DFT results

Crystal & System & Method & Remark & Initial-state indium 1s core-electron binding energy minus its mean value in the film without defects [eV] & Initial-state In 1s core-level binding energy shift relative to the same atom in the defect-free structure [eV] \\
\hline
amorphous InGaZnO4 of low density (5.24 g/cm³) & In atom (with a share of the trapped electrons; neighbours O at 2.06, 2.18 and 2.19 Å; nearest metal Zn at 2.63 Å; 1.86 Å from the defect) at an O vacancy (charge 0; the missing O was bonded to 1 In and 3 Zn; nearest metals Zn at 1.8 Å, In at 1.9 Å, Zn at 2.3 Å and Zn at 2.7 Å) & r2SCAN meta-GGA & not checked against measurements; a learned potential made the glass; with the core hole its sign may differ & -0.09 & 0.10 \\